Computed values

DFT (r2SCAN) predicts that Ge9O3N10 (P63) has an enthalpy of formation of -0.42 eV per atom.